According to DFT-r2SCAN, Zn4SSe2Te (space group I-42m) (ε_[001] = -3%, uniaxial) has a lattice constant a of 5.776 Å, a lattice constant c of 11.05 Å, a density of 5.217 g/cm³, a mean distance to the nearest neighbour of 2.406 Å, a shortest distance from Te to its first shell of neighbours of 2.608 Å and a longest distance from Te to its first shell of neighbours of 2.608 Å.

At the DFT-HSE06 level, MgY3C (space group Pm-3m) (remark: doubtful: it includes the strain energy of another functional's geometry) shows a formation energy of -0.32 eV/atom.